[ωB97M-V/SMD//B3LYP-D4] the aqueous cleavage of the Si-N bond of Si(NH2)3-N(CH3)SiH3 (a cluster model of SiCN) by H3PO4, 3 further explicit waters, etchant at 1 mol/L, associative path (remark: this method missed its lab check; probably overstates the barrier, as another protonated group would leave first; ωB97M-V's Si-N barriers are far below those from measured etch rates): gas-phase electronic component of the free-energy barrier at 25 °C = 91.4 kJ mol⁻¹, continuum solvation contribution to ΔG‡ at 25 °C = -11.7 kJ mol⁻¹, zero-point energy contribution to the Gibbs free energy of activation at 25 °C = -21.8 kJ mol⁻¹, thermal enthalpy term ΔH‡_therm of the Gibbs energy of activation at 25 °C = -2.8 kJ mol⁻¹, entropy correction (-TΔS) to the Gibbs activation energy at 25 °C = 7.1 kJ mol⁻¹
[ωB97M-V/SMD//B3LYP-D4] HF-mediated cleavage, with HCl, of the Si–O bond in the SiO_xN_y cluster Si(NH2)(OH)2–OSiH3 in aqueous solution, 3 further explicit waters, etchant at 1 mol/L, its parts already together, associative path (remark: this method missed its lab check; probably overstates the barrier, as another protonated group would leave first): gas-phase electronic component of the free-energy barrier at 25 °C = 51.9 kJ mol⁻¹, continuum solvation contribution to ΔG‡ at 25 °C = -4.2 kJ mol⁻¹, zero-point energy contribution to the Gibbs free energy of activation at 25 °C = -8.6 kJ mol⁻¹, thermal enthalpy term ΔH‡_therm of the Gibbs energy of activation at 25 °C = 3.2 kJ mol⁻¹, entropy correction (-TΔS) to the Gibbs activation energy at 25 °C = -6.4 kJ mol⁻¹
[ωB97M-V/SMD//B3LYP-D4] aqueous-phase reaction of OH⁻/N(CH3)4⁺ with the low-k OSG model cluster Si(OSiH3)2(OH)–CH3 that breaks the Si–C bond, 3 further explicit waters, etchant at 1 mol/L, its parts already together, associative path (remark: this method missed its lab check; B3LYP-D4 and ωB97M-V disagree, so the saddle may be misplaced): gas-phase electronic component of the free-energy barrier at 25 °C = 107.7 kJ mol⁻¹, continuum solvation contribution to ΔG‡ at 25 °C = 31.6 kJ mol⁻¹, zero-point energy contribution to the Gibbs free energy of activation at 25 °C = -5.8 kJ mol⁻¹, thermal enthalpy term ΔH‡_therm of the Gibbs energy of activation at 25 °C = -3.5 kJ mol⁻¹, entropy correction (-TΔS) to the Gibbs activation energy at 25 °C = 9.1 kJ mol⁻¹
[ωB97M-V/SMD//B3LYP-D4] aqueous-phase hydrolysis of the Si-Ge linkage by H3O⁺ in the Si(GeH3)2(OH)-GeH3 cluster representing SiGe, 3 further explicit waters, etchant at 1 mol/L, direct path with no adduct (remark: this method missed its lab check; probably too high, as the hydronium must stay beside the bond; ωB97M-V's barriers for Ge and SiGe are far above those from measured etch rates): gas-phase electronic component of the free-energy barrier at 25 °C = 239.5 kJ mol⁻¹, continuum solvation contribution to ΔG‡ at 25 °C = -172.1 kJ mol⁻¹, zero-point energy contribution to the Gibbs free energy of activation at 25 °C = 9.2 kJ mol⁻¹, thermal enthalpy term ΔH‡_therm of the Gibbs energy of activation at 25 °C = -6.8 kJ mol⁻¹, entropy correction (-TΔS) to the Gibbs activation energy at 25 °C = 69.1 kJ mol⁻¹
[ωB97M-V/SMD//B3LYP-D4] reaction of Si(NHSiH3)2(OH)-NHSiH3 (cluster model of silicon nitride) with acetic acid in water that cleaves the Si-N bond, 3 further explicit waters, etchant at 1 mol/L, associative path (remark: this method missed its lab check; ωB97M-V's Si-N barriers are far below those from measured etch rates): gas-phase electronic component of the free-energy barrier at 25 °C = 17.3 kJ mol⁻¹, continuum solvation contribution to ΔG‡ at 25 °C = -33.2 kJ mol⁻¹, zero-point energy contribution to the Gibbs free energy of activation at 25 °C = 12.5 kJ mol⁻¹, thermal enthalpy term ΔH‡_therm of the Gibbs energy of activation at 25 °C = -2.3 kJ mol⁻¹, entropy correction (-TΔS) to the Gibbs activation energy at 25 °C = 60.4 kJ mol⁻¹
[ωB97M-V/SMD//B3LYP-D4] H2O2/F⁻ oxidation of the Si-Si bond in the silicon cluster model SiH(SiH3)F-SiH3, in water, 3 further explicit waters, etchant at 1 mol/L, its parts already together, multistep oxidation (remark: this method missed its lab check): gas-phase electronic component of the free-energy barrier at 25 °C = 53.9 kJ mol⁻¹, continuum solvation contribution to ΔG‡ at 25 °C = 10.1 kJ mol⁻¹, zero-point energy contribution to the Gibbs free energy of activation at 25 °C = -12.1 kJ mol⁻¹, thermal enthalpy term ΔH‡_therm of the Gibbs energy of activation at 25 °C = -1.4 kJ mol⁻¹, entropy correction (-TΔS) to the Gibbs activation energy at 25 °C = 2.7 kJ mol⁻¹
[ωB97M-V/SMD//B3LYP-D4] rupture of the Si–N linkage of Si(NHSiH3)(OH)2–NHSiH3 (a molecular model of silicon nitride) by HF and H3O⁺ acting together in water, 3 further explicit waters, etchant at 1 mol/L, its parts already together, associative path (remark: this method missed its lab check; rough, as its top isn't a saddle; ωB97M-V's Si-N barriers are far below those from measured etch rates): gas-phase electronic component of the free-energy barrier at 25 °C = 87.4 kJ mol⁻¹, continuum solvation contribution to ΔG‡ at 25 °C = -35.1 kJ mol⁻¹, zero-point energy contribution to the Gibbs free energy of activation at 25 °C = -15.2 kJ mol⁻¹, thermal enthalpy term ΔH‡_therm of the Gibbs energy of activation at 25 °C = 2.4 kJ mol⁻¹, entropy correction (-TΔS) to the Gibbs activation energy at 25 °C = -7.0 kJ mol⁻¹
[ωB97M-V/SMD//B3LYP-D4] aqueous Si–Si bond cleavage in Si(SiH3)3-SiH3 (a cluster model of silicon) by H2O with the assistance of NH3, 3 further explicit waters, etchant at 1 mol/L, associative path (remark: this method missed its lab check): gas-phase electronic component of the free-energy barrier at 25 °C = 98.1 kJ mol⁻¹, continuum solvation contribution to ΔG‡ at 25 °C = -47.7 kJ mol⁻¹, zero-point energy contribution to the Gibbs free energy of activation at 25 °C = 6.2 kJ mol⁻¹, thermal enthalpy term ΔH‡_therm of the Gibbs energy of activation at 25 °C = -0.6 kJ mol⁻¹, entropy correction (-TΔS) to the Gibbs activation energy at 25 °C = 54.4 kJ mol⁻¹